Calculated properties

- V(AsO4)F [P41, #76]: r²SCAN+U+rVV10 V/N 12 A^3/atom
- CaTiP2O6 [P-3m1]: r²SCAN+U V/N 15 A^3/atom
- Rb3Cu2O5 [Cmcm, #63]: r²SCAN+U V/N 22 A^3/atom
- NiInO3 [R3, #146]: r²SCAN+U V/N 11 A^3/atom
- BeSnBi2 [P3m1, #156]: r²SCAN+rVV10 V/N 29 A^3/atom
- AlTa3N6 [P21/m, #11]: r2SCAN V/N 10 A^3/atom
- Cu3AlAs2 [Cm, #8], non-spin-polarized: r²SCAN+rVV10 V/N 17 A^3/atom
- Ti3Cu3Sb4 [P3m1, #156]: r²SCAN+rVV10 V/N 20 A^3/atom
- MnGaAs2 [I-42d, #122]: r2SCAN V/N 23 A^3/atom
- Au2(O2)F6 [C2/m, #12]: r²SCAN+rVV10 V/N 15 A^3/atom
- VNiC [P-3, #147]: r2SCAN V/N 10 A^3/atom
- Nb3P4 [Cm, #8]: r²SCAN+rVV10 V/N 16 A^3/atom
- Ba3WInP4 [I4/mcm, #140]: r2SCAN V/N 29 A^3/atom
- Au8Bi [P4/nmm, #129]: r2SCAN V/N 19 A^3/atom
- MnFe2Pd [P4mm, #99]: r2SCAN V/N 13 A^3/atom
- Sc4Fe7Si [P-3m1, #164]: r2SCAN V/N 15 A^3/atom